{"formula": "Hg2CdSTe2", "sg": "I-4m2", "xc": "vdW-DF2", "remark": "without LO-TO splitting", "highest zone-center phonon [cm-1]": 218}
{"formula": "Ca2HfS4", "sg": "Pbam", "xc": "PET-OMAD-S (machine-learned potential)", "remark": "without LO-TO splitting", "highest zone-center phonon [cm-1]": 335}
{"formula": "rhombohedral Pt₂Pb₅", "sg": "R3̄m", "xc": "PET-OMAD-S (machine-learned potential)", "remark": "without LO-TO splitting", "highest zone-center phonon [cm-1]": 104}
{"formula": "TaNb5Ir2", "sg": "P-4m2", "xc": "SevenNet-l3i5 (machine-learned potential)", "remark": "without LO-TO splitting", "highest zone-center phonon [cm-1]": 271}
{"formula": "orthorhombic Mn₄Fe₂InGa", "sg": "Pmmm", "xc": "DFT (PBEsol)", "remark": "without LO-TO splitting", "highest zone-center phonon [cm-1]": 315}
{"formula": "orthorhombic BaMn₂N₃", "sg": "Cmcm", "xc": "PET-OMat-S (machine-learned potential)", "remark": "without LO-TO splitting", "highest zone-center phonon [cm-1]": 749}
{"formula": "C10H6Tl2F4N4", "sg": "C2/m", "case": "at 3 GPa", "xc": "rVV10", "remark": "without LO-TO splitting", "highest zone-center phonon [cm-1]": 3213}
{"formula": "SnCdZnSe3", "sg": "Imm2", "xc": "DFT (PBEsol)", "remark": "without LO-TO splitting", "highest zone-center phonon [cm-1]": 198}
{"formula": "trigonal Ni₂AgAl₃", "sg": "P3m1", "xc": "EAM (force field)", "remark": "doubtful: it relaxed to a cell whose proportions differ from the given one's by over 8%; without LO-TO splitting", "highest zone-center phonon [cm-1]": 295}
{"formula": "orthorhombic Pt₃Cu₂Al", "sg": "Cmmm", "xc": "DFT (PBEsol)", "remark": "without LO-TO splitting", "highest zone-center phonon [cm-1]": 332}
{"formula": "UFe3B2", "sg": "P6/mmm", "xc": "DFT (PBEsol)", "remark": "without LO-TO splitting", "highest zone-center phonon [cm-1]": 704}
{"formula": "Ge2N2O", "sg": "Imm2", "xc": "DFT (PBEsol)", "remark": "without LO-TO splitting", "highest zone-center phonon [cm-1]": 874}
{"formula": "cubic ScNi₄Zn", "sg": "F4̄3m", "xc": "DFT (PBEsol)", "remark": "without LO-TO splitting", "highest zone-center phonon [cm-1]": 395}
{"formula": "rorisite (CaFCl)", "sg": "P4/nmm", "case": "+2.4% equibiaxial strain in (001), other strain components zero", "xc": "DFT (PBEsol)", "remark": "without LO-TO splitting", "highest zone-center phonon [cm-1]": 321}
{"formula": "rhombohedral ZrRh₄Ga₃", "sg": "R3̄m", "xc": "PET-MAD-S 1.6 (machine-learned potential)", "remark": "without LO-TO splitting", "highest zone-center phonon [cm-1]": 240}
{"formula": "MoCoSi", "sg": "F-43m", "xc": "DFT (PBEsol)", "remark": "without LO-TO splitting", "highest zone-center phonon [cm-1]": 332}
{"formula": "YRu", "sg": "P63/mmc", "xc": "PET-OMat-S (machine-learned potential)", "remark": "without LO-TO splitting", "highest zone-center phonon [cm-1]": 302}
{"formula": "cubic LiLuNiSi", "sg": "F4̄3m", "xc": "B3LYP", "remark": "without LO-TO splitting", "highest zone-center phonon [cm-1]": 388}
{"formula": "LiBrF6", "sg": "R-3m", "xc": "AM05", "remark": "without LO-TO splitting", "highest zone-center phonon [cm-1]": 570}
{"formula": "rhombohedral LuGaB₂O₆", "sg": "R3̄", "xc": "DFT (PBEsol)", "remark": "without LO-TO splitting", "highest zone-center phonon [cm-1]": 1226}
{"formula": "monoclinic BaSeCl", "sg": "C2/m", "xc": "SevenNet-l3i5 (machine-learned potential)", "remark": "without LO-TO splitting", "highest zone-center phonon [cm-1]": 270}
{"formula": "monoclinic Rb₄IrS₄", "sg": "C2/m", "xc": "HSE06 hybrid DFT", "remark": "not the ground state; without LO-TO splitting", "highest zone-center phonon [cm-1]": 386}
{"formula": "rhombohedral Ta₄Si₃P", "sg": "R3̄m", "xc": "DFT (PBEsol)", "remark": "without LO-TO splitting", "highest zone-center phonon [cm-1]": 413}
{"formula": "montroydite (mercuric oxide)", "case": "-0.75% strain applied along the [100] axis", "xc": "PBEsol+D3(BJ)", "remark": "doubtful: it relaxed to a cell whose proportions differ from the given one's by over 8%; without LO-TO splitting", "highest zone-center phonon [cm-1]": 458}